Simulation summary

Within DFT-PBE, a neutral missing molybdenum atom in MoSiC2 in P6_3mc, #186 (calculated in a cell of 32 atoms) (remark: doubtful: the average over energy may be far from the value at the Fermi level itself, and can even change the other way) is found to have an electronic density of states near the Fermi level (within about 0.4 eV) of 0.379 states/eV per atom.
Within optB88-vdW, Ta2TiC3 in Immm, #71 is found to have an electronic density of states near the Fermi level (within about 0.4 eV) of 0.310 states/eV per atom.
Within DFT (LDA), an indium-on-cadmium substitution (next to 6 Cd, 1 Ge and 1 Si) in Ca2Cd6SiGe in P4mm, #99 (8.33% In substitution) is found to have an electronic density of states near the Fermi level (within about 0.4 eV) of 0.381 states/eV per atom.
NbTiS4 in P-6m2, #187 was studied in PBE+D3(BJ), where its electronic density of states near the Fermi level (within about 0.4 eV) equals 0.548 states/eV per atom.
Substitutional silver in hexagonal close-packed cadmium (4.17% Ag-doped, under +2% (0001) epitaxial strain) was studied in DFT-PBE, where its electronic density of states near the Fermi level (within about 0.4 eV) equals 0.334 states/eV per atom.
A nitrogen-on-oxygen substitution (next to 3 Rh) in RhIrO4 in Pmn2_1, #31 (12.5% N substitution) was studied in DFT (r2SCAN), where its electronic density of states near the Fermi level (within about 0.4 eV) equals 0.413 states/eV per atom.
An oxygen-on-nitrogen substitution (next to 2 Hf and 4 Ti) in HfTi3N4 in C2/m, #12 (25% O substitution) was studied in DFT (r2SCAN), where its electronic density of states near the Fermi level (within about 0.4 eV) equals 0.380 states/eV per atom.
Within DFT-PBEsol, a neutral molybdenum-on-hafnium antisite defect (3-fold site) in HfMoCN in P3, #143 (calculated in a cell of 36 atoms) is found to have an electronic density of states near the Fermi level (within about 0.4 eV) of 0.285 states/eV per atom.